When an F atom (bonded to 2 Hf of the surface) of reacted F2 (split into 2 × F (on Hf)) on a-HfO2 (6.7 F/nm²) (surface concentration Γ = 0.84 nm⁻²) is calculated with r2SCAN on r2SCAN+rVV10 geometries (remark: one small patch, and a learned potential made the glass; the surface is metastable, as it has a lower form; other products may be lower), the Bader charge of F (ground state) is -0.75 e, the Bader charge of F (with the core hole, counting its charge) is 0.00 e and the adsorbate's gain of Bader electrons with the core hole (which overstates the charge transfer) is 0.25.

When one impact of a neutral 50 eV Ar atom on amorphous SiO2 with 1.4 free OH groups per nm² (incidence angle 30° to the normal, impact parameters 1.65 Å (O, 0.6 Å below the top) and 1.90 Å (Si, 1.2 Å below the top), 0 K, depth zero at the highest host atom, positive inward, negative outward) is calculated with r2SCAN molecular dynamics (remark: one trajectory, not a mean; a learned potential made the glass), the kinetic energy of the slab (at 0.8 fs) is 0.00 eV, the kinetic energy of the slab (at 5 fs) is 0.00 eV, the kinetic energy of the slab (at 9.2 fs) is 0.01 eV, the kinetic energy of the slab (at 13.5 fs) is 0.24 eV, the kinetic energy of the slab (at 17.8 fs) is 1.45 eV and the kinetic energy of the slab (at 22.3 fs) is 2.62 eV.